DFT results

beta-Al2TiO5, electron transport by r2SCAN with spin–orbit coupling -> highest power factor over relaxation time (300 K) 6.4 ×10¹⁰ W/(m K² s), highest power factor over relaxation time (600 K) 20 ×10¹⁰ W/(m K² s), highest power factor over relaxation time (900 K) 27 ×10¹⁰ W/(m K² s)
SrO2 (C2/c), free holes by r2SCAN with spin–orbit coupling -> highest power factor over relaxation time (300 K) 31 ×10¹⁰ W/(m K² s), highest power factor over relaxation time (600 K) 41 ×10¹⁰ W/(m K² s), highest power factor over relaxation time (900 K) 40 ×10¹⁰ W/(m K² s)
Al2SnS4 (Cccm), free holes by r2SCAN with spin–orbit coupling -> highest power factor over relaxation time (300 K) 9.3 ×10¹⁰ W/(m K² s), highest power factor over relaxation time (600 K) 21 ×10¹⁰ W/(m K² s), highest power factor over relaxation time (900 K) 30 ×10¹⁰ W/(m K² s)
pyrargyrite (Ag3SbS3), electron transport by r2SCAN with spin–orbit coupling (remark: The undoped crystal's own electrons and holes change the coefficient by 10 μV/K or more up to 10¹⁸ per cm³ at 900 K, and the second set's often at heavier doping and lower temperature too. Those values hang on the gap, and on giving electrons and holes the same relaxation time. r2SCAN usually makes a gap too narrow. HSE06 gives these bands a gap of 1.44 eV) -> highest power factor over relaxation time (300 K) 13 ×10¹⁰ W/(m K² s), highest power factor over relaxation time (600 K) 32 ×10¹⁰ W/(m K² s), highest power factor over relaxation time (900 K) 47 ×10¹⁰ W/(m K² s)